Computed values

an extra C atom in amorphous Ta4N, in one cell, at the most stable site, with nearby atoms Ta 2.14, Ta 2.16, Ta 2.21, Ta 2.24, Ta 2.27, Ta 2.30 Å away, without zero-point energy; PBEsol on rescaled r2SCAN geometries (remark: not checked against measurements; the glass itself settled at a site, which makes this unsure; a learned potential made the glass); ΔE_sol per atom at the most stable site, referenced to diamond -1.67 eV
2H-tungsten(IV) selenide, pair made of a chlorine-on-selenium substitution and a chlorine-on-selenium substitution, 2H phase, experimental lattice parameters, charge state 0, D3h symmetry; r2SCAN (remark: the structure may be metastable in r2SCAN); d_avg(Cl–W) for the second of two defect Cl atoms (3 W neighbors) 2.522 Å; mean Cl–W distance (one Cl of the defect pair to 3 W neighbours) 2.522 Å; total spin moment m_spin 0 μB
InGaZnO4 (space group P2/m), Ga on Zn's site next to a vacancy of In, with its cations ordered, on the In site with 6 O neighbours at a mean 2.19 Å, net spin 2 μB at charge 0 and 1 μB at charge -1; DD-r2SCAN (remark: one charge is never the lowest (negative U); the same atoms are lower as another defect; such values missed their lab check); spectral width of the emission at T = 0 K (e⁻ capture, initial q = 0) 0.52 eV
CH3C(CH2)OH* dissociation to CH3C(CH)OH* + H* at the (100) surface of iridium; harmonic transition-state theory on RPBE//rev-vdW-DF2; lg(k_fwd/s⁻¹) at 200 °C 9.6; lg(k_fwd/s⁻¹) at 300 °C 10.2; lg(k_fwd/s⁻¹) at 400 °C 10.6; log₁₀(k_−1/s⁻¹), reverse step, per site with θ = 1 for each reacting adsorbate, T = 300 °C 7.3; log₁₀ of the surface reaction probability per collision from the gas phase at 300 °C -3.1
W(110) with an adatom, reaction W* + 5 CO(g) → W(CO)5(g) at the added W atom (originally bonded to 4 W), surface area of 1.77 nm² per cell; r2SCAN+rVV10 (remark: not checked against measurements); energy of the overall reaction per atom removed -4.13 eV
reaction AlH3(N(CH3)3)* → AlH2(N(CH3)3)* + H* on Al-terminated θ-CuAl2(001) precovered with 6.2 I per nm², in-plane cell area 1.46 nm²; rev-vdW-DF2 (remark: this method missed its lab check on clean surfaces' barriers; it binds differently on the clean surface); TS energy shift, covered minus clean surface, gas-referenced 0.65 eV
amorphous oxide with a metal composition of In:Ga:Zn = 2:3:1, Ga atom (bonded to 5 O; 2.87 Å from the defect) at interstitial H (charge +1; as a hydroxyl; nearest metals Ga at 2.5 Å, In at 2.6 Å, Ga at 2.7 Å, In at 2.9 Å and Ga at 2.9 Å); HSE06 on r2SCAN geometries (remark: such values missed their lab check; a learned potential made the glass); NQCC C_Q for Ga-71 -18.1 MHz
interstitial O in a non-crystalline In-Ga-Zn mixed oxide (In:Ga:Zn = 2:1:3 by moles of metal), at a site where it rests at charge 0 as a peroxide ion, with O bonded to Ga at 1.91 Å, In at 2.38 Å, and O bonded to Zn at 2.01 Å, Zn at 2.02 Å, Zn at 2.15 Å; r2SCAN (remark: a learned potential made the glass; not checked against measurements, and a related check on crystals missed; one site in one model; includes a lasting rearrangement of the glass); (-2/0) charge transition level above the VBM 0.33 eV
gaseous Se(NH2)(OiPr), name: amido(isopropoxo)selenium; G0W0@ωB97X-D3(BJ)//ωB97X-D3(BJ); binding energy of occupied level 1, counted from the highest, with levels of like energy grouped 8.7 eV; binding energy of occupied level 2, counted from the highest, with levels of like energy grouped 10.2 eV; binding energy of occupied level 3, counted from the highest, with levels of like energy grouped 10.7 eV; binding energy of occupied level 4, counted from the highest, with levels of like energy grouped 11.8 eV; binding energy of occupied level 5, counted from the highest, with levels of like energy grouped 12.8 eV; binding energy of occupied level 6, counted from the highest, with levels of like energy grouped 13.1 eV
ScAl (space group Pm-3m, cubic), freestanding 3.02-nm-thick (111)-oriented thin film, 31 atomic planes, both outermost planes Al, [1-21] transport at 300 K; r2SCAN (remark: not checked against measurements); ballistic-limit G/W 9.30 G₀/nm; ballistic electrical conductance divided by cross-section area 0.239 ×10¹⁵ S/m²; ratio of ballistic conductance per cross-sectional area to that of the bulk 0.624; conductivity normalised by its bulk value at the same constant τ 0.430
tetragonal (P42/nmc) ZrO2 with Sc on 6.25% of the cation sites and V on 6.25% of the cation sites, stress-free, one quasi-random Zr28Sc2V2O64 cell; r2SCAN+rVV10 (remark: this method missed its lab check); energy relative to the polar o-phase (Pca2_1) -19.8 meV per formula unit
β-Si3N4(0001) with 6.0 NH2 and 6.0 NH per nm², etch step (*N)2(*NH)Si(SH) + HF(g) + H2O(g) → (*N)2SiF(SH) + *NH2 + H2O(g) (HF breaking the Si-N back bond (to *NH), with H2O as the proton's relay), 1.50 nm² cell; rev-vdW-DF2//r2SCAN+rVV10 (remark: not checked against measurements; the path runs on past a lower adduct); reaction energy from separated reactants to separated products 1.35 eV; relative energy of the adsorbed product state (separated reactants = 0) 0.78 eV; energy required to desorb the volatile reaction product 0.57 eV
C (space group Fd-3m), Re on C's site, charge 0, spin 1/2, about D2d symmetry, nucleus: C with 4 C at 1.53 to 1.55 Å, 4.39 Å from the atom with the most spin, mean of 4 alike; r2SCAN on HSE06 geometries (remark: in a test radical the isotropic part was over 25% off the all-electron value); ¹³C Fermi contact term a 1.59 MHz; b(¹³C) (where A∥ = a + 2b) 0.24 MHz
amorphous In-Ga-Zn oxide (In:Ga:Zn = 1:1:4), O atom (bonded to 4 Zn; 3.08 Å from the defect) at interstitial H (charge -1; as H on metal; nearest metals Zn at 1.6 Å, Ga at 2.2 Å, Ga at 2.6 Å, Ga at 3.0 Å and Zn at 3.1 Å); HSE06 on r2SCAN geometries (remark: such values missed their lab check; a learned potential made the glass; usually not the lowest form at this charge; includes a lasting rearrangement of the glass); ¹⁷O quadrupolar coupling constant C_Q -2.42 MHz
4H-carborundum, pair made of antisite carbon on the silicon sublattice and a titanium-on-silicon substitution, 4H polytype, charge -1, spin 1/2, on the quasi-cubic site of Si and the quasi-cubic site of Si, about C1 symmetry, nucleus: Si with 4 C at 1.83 to 1.90 Å, 3.15 Å from the atom with the most spin; HSE06 (remark: rough, as it's sensitive to the k-mesh; the isotropic part lacks core polarization); smallest-magnitude principal value of the ²⁹Si hyperfine tensor -28.8 MHz; median-magnitude eigenvalue of A(²⁹Si) -29.3 MHz; largest-magnitude principal component of A(²⁹Si) -32.2 MHz
In2O3 in the amorphous phase, O atom (bonded to 3 In; 3.70 Å from the defect) at an O vacancy holding one H (charge +1; as H on metal; the missing O was bonded to 4 In; nearest metals In at 2.3 Å, In at 2.4 Å, In at 2.5 Å, In at 2.6 Å and In at 3.5 Å); HSE06 on r2SCAN geometries (remark: such values missed their lab check; a learned potential made the glass); ¹⁷O quadrupolar coupling constant C_Q 4.83 MHz
MFM capacitor of tetragonal (P4mm) PbZr0.5Ti0.5O3 (001) with its VN(001) top and bottom electrodes shorted, 17 cation planes thick, ending in (Zr,Ti)O2, ordered alloy, rock-salt VN strained to fit the film, abrupt single-domain model, at the interface that the polarization points away from; r2SCAN+rVV10 (remark: not checked against measurements); number of contacts per unit area between film O and electrode V atoms 12.6 per nm²; smallest interatomic separation between film-side O and electrode-side V 2.00 Å; avg. contact length, film O to electrode V 2.00 Å; number of contacts per unit area between film Zr and electrode N atoms 3.1 per nm²; smallest interatomic separation between film-side Zr and electrode-side N 2.25 Å; avg. contact length, film Zr to electrode N 2.25 Å
the reaction Ru(EtCp)2* + O* → Ru(EtCp)* + cyclo[C(CH2CH3)(O)CHCHCHCH]* on Ru(10-15) precovered with 5.9 O per nm², 1.69 nm² cell; RPBE//rev-vdW-DF2 (remark: the layer rearranges into a higher form than its reference, and a lower one may exist; an adsorbate's ring lies on the surface, and has nearly left its metal; an adsorbed state may be short-lived; the search may have missed a lower arrangement of the layer; only an estimate, as no saddle converged); activation barrier with respect to the separately adsorbed reactants 1.83 eV
bare monoclinic-phase HfO2 (-111) substrate, Al atom (bonded to O and 2 C, and to O of the surface) of intact adsorbed AlMe2(OiPr), θ = 0.76 nm⁻²; PBEsol ΔSCF on r2SCAN+rVV10 geometries (remark: not checked against measurements); Al 2p3/2 XPS chemical shift with respect to Al bound to O and 2 C in gas-phase dimethylaluminium isopropoxide -1.20 eV
a-In-Ga-O (cation ratio In:Ga = 1:1), O atom (neighbours In at 2.04 Å (which has 5 O), In at 2.06 Å (6 O), In at 2.10 Å (5 O); 2.69 Å from the defect) at an O vacancy (charge 0; the missing O was bonded to 3 In and 1 Ga; nearest metals In at 1.7 Å, Ga at 1.8 Å, In at 2.2 Å, In at 2.6 Å and Ga at 3.0 Å); HSE06 on r2SCAN geometries (remark: such values missed their lab check; a learned potential made the glass); ¹⁷O quadrupolar coupling constant C_Q 4.71 MHz; quadrupolar asymmetry parameter ηQ 0.38
a-In-Ga-O (cation ratio In:Ga = 2:1), O atom (bonded to 3 In and 1 Ga; 3.17 Å from the defect) at an O vacancy (charge 0; the missing O was bonded to 2 In and 1 Ga; nearest metals Ga at 1.5 Å, In at 1.9 Å, In at 2.4 Å, In at 3.2 Å and Ga at 3.3 Å); LAK on r2SCAN geometries (remark: such values missed their lab check; a learned potential made the glass); ¹⁷O quadrupolar coupling constant C_Q 1.73 MHz
polar orthorhombic (Pca21) ZrO2 with Mg on 6.25% of the cation sites and compensating vacancies on 3.12% of the O sites, (001) film at +2% biaxial strain, one quasi-random Zr30Mg2O62 cell; r2SCAN+rVV10; average polar anion displacement relative to the fluorite structure 0.217 Å
AlSb (F-43m) with O on 3.12% of the Sb sites (5.4×10²⁰ cm⁻³), periodic array of neutral dopants, at the undoped r2SCAN+rVV10 lattice, site symmetry 3m, no spin-orbit coupling; r2SCAN (remark: not checked against measurements); computed centre of gravity of the minority-spin impurity band in the band gap above the top of the valence band 0.99 eV; computed minority-spin in-gap impurity band minimum (energy above the VBM) 0.56 eV; computed upper edge of the minority-spin impurity band in the gap, measured from the valence band maximum 1.12 eV; occupancy of the minority-spin in-gap impurity band 1 %; in-gap IB weight on O (minority spin, ↓) 8 %; proportion of the impurity-induced minority-spin gap states on the oxygen atom's nearest neighbours 23 %
decomposition of surface-bound SiH2Cl2 to surface-bound SiH2Cl and Cl on Si-terminated NbSi2(10-12) bearing an Cl precoverage of 9.1 per nm², in-plane cell area 1.53 nm²; r2SCAN+rVV10//rev-vdW-DF2 (remark: the same calculation in rev-vdW-DF2 missed its lab check on clean surfaces' barriers; the surface itself rearranges; the layer rearranges into a lower form than its reference; an adsorbed state may be short-lived; it may split as it lands; the layer has a lower arrangement that the search missed; counts from the reactant's rearranged layer; the top may be too high, as its layer is in a higher form than the reactant's; the search may have missed a lower arrangement of the layer; may include a further rebuilding of the surface; only an estimate, as no saddle converged); forward barrier Ea,fwd, referenced to the adsorbed reactant 1.97 eV
gas-phase ligand-exchange reaction WO2Cl2 + SiF4 → WO2ClF + SiClF3; ωB97M-V//ωB97X-D3(BJ); Eckart-barrier tunneling enhancement factor at the highest saddle point at 100 °C 1; Eckart-barrier tunneling enhancement factor at the highest saddle point at 200 °C 1; Eckart-barrier tunneling enhancement factor at the highest saddle point at 300 °C 1; Eckart-barrier tunneling enhancement factor at the highest saddle point at 400 °C 1
clean CoSi2(111) surface with Si–Co–Si trilayer termination, F atom (in C4F5; bonded to C; one of 5 alike) of reacted hexafluorobutadiene (split into C4F5 (on Co and Si) and F (on Si)), θ = 0.91 nm⁻²; RPBE ΔSCF on r2SCAN+rVV10 geometries (remark: not checked against measurements; other products may be lower); core-level F 1s binding-energy shift (relative to F bonded to C in gaseous C4F6, a weighted mean over 6 such atoms, after adding the adsorbate-free surface's work function) -4.00 eV
Au (space group Fm-3m), La migration by the vacancy mechanism, on Au's site, paired with a vacancy of Au; RPBE on r2SCAN geometries (remark: the same calculation in r2SCAN missed its lab check on differences between solutes); activation energy of diffusion with equilibrium vacancies 0.30 eV; extrinsic diffusion activation energy (fixed vacancy concentration) 0.02 eV
a-In-Zn-O (cation ratio In:Zn = 5:1), Zn atom (bonded to 4 O; 3.38 Å from the defect) at interstitial H (charge -1; as H on metal; nearest metals In at 1.7 Å, In at 1.8 Å, In at 2.7 Å, Zn at 3.4 Å and Zn at 3.6 Å); LAK on r2SCAN geometries (remark: such values missed their lab check; a learned potential made the glass; usually not the lowest form at this charge); ⁶⁷Zn quadrupolar coupling constant C_Q 18.2 MHz
the aqueous oxidation of the Si-H bond of Si(SiH3)F2-H (a cluster model of silicon) by H2O2 with HCl, 3 further explicit waters, etchant at 1 mol/L, its parts already together, multistep oxidation; PBE0-D3(BJ)/SMD//B3LYP-D4 (remark: this method missed its lab check; the change with temperature is unreliable); log₁₀(k_TST/s⁻¹) per bond (80 °C, [preassociated etchant] = 1 M) -1.8
interstitial O in amorphous Ga-Zn oxide (Ga:Zn = 1:2); HSE06 (relaxed in HSE06) (remark: a learned potential made the glass; not checked against measurements; it may sooner change its charge at most sites; a lower hop is often missed); standard deviation over sites of the lowest single-hop barrier (charge 0, the O-O bond passes to another pair of O) 0.33 eV
A-type lanthanum sesquioxide, pair made of a fluorine-on-oxygen substitution and a germanium-on-lanthanum substitution, charge -1, spin 1/2, on the O site with 4 La at a mean 2.39 Å, about C1 symmetry, nucleus: La with 7 O at 2.34 to 3.10 Å, 3.72 Å from the atom with the most spin; DD-PBE0 on HSE06 geometries (remark: this charge is never the stable one); atomic spin population (Voronoi partitioning) 0.032 electrons
cleavage of Hf-O in Hf(OH)3-OTi(OH)3 (cluster model for doped/mixed HfO2) by H3PO4, in water, plus 3 explicit H2O, etchant conc. 1 M, route beginning with attachment of the incoming group to the metal; ωB97M-V/SMD//B3LYP-D4 (remark: this method missed its lab check; the metal has fewer neighbors than in many solids, so may react far more easily than its film; the metal may hold too few waters; ωB97M-V's barriers on metals are below measured ones; forms with a further bridge, which can be much lower, were left out); Gibbs free energy barrier at 25 °C (largest rise from the reactants or any preceding minimum) 68.1 kJ mol⁻¹; log10 of the pseudo-first-order Eyring rate constant per bond in s⁻¹ at 25 °C and 1 mol/L etchant 0.9